Calculated properties

cubic TlInBr2 in No. 225
functional: DFT-HSE06
theoretical band-gap energy: 1.89 eV

hexagonal AsI3 (arsenic triiodide) in No. 194
functional: DFT-HSE06
theoretical band-gap energy: 2.02 eV
experimental value: AsI3 (R-3): band gap = 2.54 eV (single crystal, linear extrapolation to 0 K)